Calculated properties

compound  system  functional  remark  result
aqueous cleavage of the Ge-O bond in Ge(GeH3)2(OH)-OGeH3 (cluster model of germanium's native oxide) by OH⁻  extra explicit waters: 3, etchant: 1 M, mechanism: associative  r2SCAN-D4/SMD//B3LYP-D4  this method missed its lab check  Gibbs energy of the reactant complex relative to the separated reactants (25 °C) 5.2 kJ/mol; Gibbs energy of the first transition state relative to the separated reactants (Ge-O forms and H transfer, 25 °C) 33.3 kJ/mol; Gibbs energy of the intermediate relative to the separated reactants (adduct, 25 °C) 22.2 kJ/mol; Gibbs energy of the second transition state relative to the separated reactants (Ge-O breaks, 25 °C) 28.8 kJ/mol; Gibbs energy of the product complex relative to the separated reactants (25 °C) 4.3 kJ/mol
the aqueous cleavage of the Zn-O bond of Zn(OH)(H2O)2-OSn(OH)3 (a cluster model of an oxide of In, Ga, Zn or Sn, such as IGZO or ITO) by H3PO4  3 further explicit waters, etchant at 1 mol/L, a path on which the metal first binds the new group  r2SCAN-D4/SMD//B3LYP-D4  this method missed its lab check; includes the metal's uptake of water; the metal may hold too few waters; forms with a further bridge, which can be much lower, were left out  Gibbs energy of the reactant complex relative to the separated reactants (25 °C) -144.2 kJ/mol; Gibbs energy of the intermediate relative to the separated reactants (with the bond whole and a new group other than water on the metal, 25 °C) -144.5 kJ/mol; Gibbs energy of the second transition state relative to the separated reactants (Zn-O breaks, 25 °C) -129.4 kJ/mol; Gibbs energy of the product complex relative to the separated reactants (25 °C) -136.2 kJ/mol
the aqueous oxidation of the Si-H bond of Si(SiH3)(OH)2-H (a cluster model of silicon) by H2O2 with HCl  3 further explicit waters, etchant at 1 mol/L, its parts already together, multistep oxidation  DLPNO-CCSD(T)/CBS//B3LYP-D4 plus ωB97M-V/SMD solvation  this method missed its lab check  Gibbs energy of the reactant complex relative to the separated reactants (25 °C) 12.2 kJ/mol; Gibbs energy of the first transition state relative to the separated reactants (Si-O forms and 2 H transfers, 25 °C) 66.7 kJ/mol; Gibbs energy of the intermediate relative to the separated reactants (adduct, 25 °C) 47.1 kJ/mol; Gibbs energy of the second transition state relative to the separated reactants (H-O forms, Si-H breaks, O-O breaks and 2 H transfers, 25 °C) 104.2 kJ/mol; Gibbs energy of the product complex relative to the separated reactants (25 °C) -458.7 kJ/mol
the aqueous cleavage of the Si-O bond of Si(OH)2F-OSiH3 (a cluster model of SiO2) by HF with acetic acid  3 further explicit waters, etchant at 1 mol/L, its parts already together, associative path  PBE0-D3(BJ)/SMD//B3LYP-D4  this method missed its lab check  Gibbs energy of the reactant complex relative to the separated reactants (25 °C) 8.1 kJ/mol
breaking of the silicon-silicon bond in SiH(SiH3)2-SiH3 (a molecular model of silicon) by the HF2⁻ ion in water  extra explicit waters: 2, etchant: 1 M, mechanism: associative  ωB97M-V/SMD//B3LYP-D4  this method missed its lab check  Gibbs energy of the reactant complex relative to the separated reactants (25 °C) 29.9 kJ/mol; Gibbs energy of the first transition state relative to the separated reactants (Si-F forms, 25 °C) 72.8 kJ/mol; Gibbs energy of the first intermediate relative to the separated reactants (adduct, 25 °C) 65.9 kJ/mol; Gibbs energy of the second transition state relative to the separated reactants (Si-Si breaks, 25 °C) 102.5 kJ/mol; Gibbs energy of the second intermediate relative to the separated reactants (with the bond broken and a new group on the center, 25 °C) 101.4 kJ/mol; Gibbs energy of the third transition state relative to the separated reactants (H transfer, 25 °C) 103.1 kJ/mol
aqueous cleavage of the Ti-N bond of Ti(OH)3-NHTi(OH)3 (a cluster model of the oxidised surface of a nitride of Ti) by two HF  3 more waters included explicitly, 1 mol dm⁻³ etchant with its components already associated, metal first takes up the new ligand  ωB97M-V/C-PCM//B3LYP-D4  this method missed its lab check; includes the metal's uptake of water; the metal may hold too few waters; forms with a further bridge, which can be much lower, were left out  Gibbs energy of the reactant complex relative to the separated reactants (25 °C) -64.6 kJ/mol; Gibbs energy of the second transition state relative to the separated reactants (Ti-F forms, 25 °C) -73.8 kJ/mol; Gibbs energy of the second intermediate relative to the separated reactants (with the bond whole and a new group other than water on the metal, 25 °C) -128.5 kJ/mol; Gibbs energy of the third transition state relative to the separated reactants (Ti-N breaks, 25 °C) -101.7 kJ/mol
aqueous Si(OH)2F-OSiH3 + HF reaction (Si–O cleavage, SiO2 cluster model)  extra explicit waters: 6, etchant: 1 M, mechanism: associative  ωB97M-V/C-PCM//B3LYP-D4  this method missed its lab check  Gibbs energy of the reactant complex relative to the separated reactants (25 °C) 24.8 kJ/mol; Gibbs energy of the first transition state relative to the separated reactants (Si-F forms, 25 °C) 45.6 kJ/mol; Gibbs energy of the first intermediate relative to the separated reactants (adduct, 25 °C) 24.7 kJ/mol; Gibbs energy of the second transition state relative to the separated reactants (H transfer, 25 °C) 40.2 kJ/mol; Gibbs energy of the second intermediate relative to the separated reactants (adduct, 25 °C) 35.1 kJ/mol; Gibbs energy of the third transition state relative to the separated reactants (Si-O breaks, 25 °C) 34.7 kJ/mol
F⁻-mediated splitting of GaCl2(H2O)-NHGa(OH)2(H2O) (GaN model cluster) at its Ga–N bond under aqueous conditions  1 M etchant, 3 more waters treated explicitly, bond from the metal to the incoming group forms first  PBE0-D3(BJ)/SMD//B3LYP-D4  this method missed its lab check; includes the metal's uptake of water; the metal may hold too few waters; forms with a further bridge, which can be much lower, were left out  Gibbs energy of the reactant complex relative to the separated reactants (25 °C) -1.7 kJ/mol; Gibbs energy of the first transition state relative to the separated reactants (Ga-F forms and 2 H transfers, 25 °C) 19.1 kJ/mol; Gibbs energy of the intermediate relative to the separated reactants (with the bond whole and a new group other than water on the metal, 25 °C) -8.4 kJ/mol; Gibbs energy of the second transition state relative to the separated reactants (Ga-N breaks, 25 °C) 48.6 kJ/mol; Gibbs energy of the product complex relative to the separated reactants (25 °C) -30.9 kJ/mol
acid hydrolysis of the Si–N bond in the silicon nitride cluster model SiF3-N(SiH3)2 by H3O⁺ in aqueous solution  extra explicit waters: 2, etchant: 1 M, mechanism: associative  LC-ωPBE-D3(BJ)/SMD//B3LYP-D4  this method missed its lab check  Gibbs energy of the reactant complex relative to the separated reactants (25 °C) 36.2 kJ/mol; Gibbs energy of the first transition state relative to the separated reactants (Si-O forms, 25 °C) 66.1 kJ/mol; Gibbs energy of the first intermediate relative to the separated reactants (adduct, 25 °C) 61.6 kJ/mol; Gibbs energy of the second transition state relative to the separated reactants (H transfer, 25 °C) 70.6 kJ/mol; Gibbs energy of the second intermediate relative to the separated reactants (adduct, 25 °C) 35.1 kJ/mol; Gibbs energy of the third intermediate relative to the separated reactants (adduct, 25 °C) 30.0 kJ/mol
oxidation of SiH3–SnH3 (SiGeSn model cluster) at the Si–Sn bond by CH3COOOH(aq)  3 extra explicit H2O, [etchant] = 1 M, multistep oxidation pathway  LC-ωPBE-D3(BJ)/SMD//B3LYP-D4  this method missed its lab check  Gibbs energy of the reactant complex relative to the separated reactants (25 °C) 22.7 kJ/mol; Gibbs energy of the intermediate relative to the separated reactants (adduct, 25 °C) 99.7 kJ/mol; Gibbs energy of the second transition state relative to the separated reactants (Sn-O forms, Si-Sn breaks, O-O breaks and H transfer, 25 °C) 115.2 kJ/mol; Gibbs energy of the product complex relative to the separated reactants (25 °C) -404.2 kJ/mol
aqueous-phase reaction of NH2O⁻ with the hydrogen-terminated Si10 cage that cleaves the SiHF-Si bond at an edge site representing the (100) surface  extra explicit waters: 3, etchant: 1 M, mechanism: associative  r2SCAN-D4/SMD//B3LYP-D4  this method missed its lab check  Gibbs energy of the reactant complex relative to the separated reactants (25 °C) 16.9 kJ/mol; Gibbs energy of the first intermediate relative to the separated reactants (adduct, 25 °C) -35.9 kJ/mol; Gibbs energy of the second transition state relative to the separated reactants (Si-O forms and H transfer, 25 °C) 4.9 kJ/mol; Gibbs energy of the second intermediate relative to the separated reactants (adduct, 25 °C) -14.0 kJ/mol; Gibbs energy of the third transition state relative to the separated reactants (Si-Si breaks, 25 °C) -12.4 kJ/mol; Gibbs energy of the third intermediate relative to the separated reactants (with the bond broken and a new group on the center, 25 °C) -29.5 kJ/mol
the aqueous cleavage of the Si-O bond of Si(CH2Cl)(CH3)2-OSiH3 (a cluster model of a silylated oxide or low-k film) by H3PO4  3 further explicit waters, etchant at 1 mol/L, direct path with no adduct  r2SCAN-D4/SMD//B3LYP-D4  this method missed its lab check  Gibbs energy of the reactant complex relative to the separated reactants (25 °C) 27.9 kJ/mol; Gibbs energy of the transition state relative to the separated reactants (Si-O forms, Si-O breaks and 3 H transfers, 25 °C) 100.7 kJ/mol; Gibbs energy of the product complex relative to the separated reactants (25 °C) 12.7 kJ/mol